At the GGA-PBEsol level, In3P2Sb (P3m1) shows a lowest optical phonon at the zone centre (negative if imaginary) of 32.91 cm⁻¹. At the GGA-PBE level, body-centered cubic Ti shows a density of 4.637 g/cm³, a mean distance to the nearest neighbour of 2.813 Å, a lattice constant a of 3.249 Å and a mean distance from the Ti site to its 8 nearest neighbours of 2.813 Å. Experimentally, Ti (Im-3m) has a density of 4.32 g/cm³ (β, bcc, high-temperature phase, actual measurement temperature unclear) and a = 3.307 Å (β, bcc, above 882 C). At the GFN1-xTB (tight binding) level, InAlP2 (P-4m2) shows an elastic constant C44 of 36.74 GPa. At the r²SCAN level, ordered Sn0.5Ge0.25Si0.25 (R3m, rhombohedral) shows an energy of formation of 0.2 eV/atom.